PBE predicts that ScInN2 [R-3m] has a direction-averaged optical dielectric constant of 8.950 and a frequency of the lowest Γ-point optical mode (negative values denote imaginary frequencies) of 120.8 cm^-1.